Task: estimate the rev-vdW-DF2 result for tantalum replacing tungsten in WMoS3Se [P3m1] (1 in 4).
Answer: lattice parameter a 3.228 angstrom, c 12.38 angstrom, mean distance between the dopant and its 6 nearest neighbours 2.451 angstrom and relative change in volume per atom 0.351 %

Task: estimate the DFT (PBEsol) result for fcc Zn.
Answer: lattice parameter a 3.823 angstrom, mass per unit volume 7.771 g/cc, average nearest-neighbor distance 2.703 angstrom and shortest nearest-neighbor distance 2.703 angstrom
Experimentally, Zn (hcp, P63/mmc) has a density of 7.12 g/cm³ (293 K).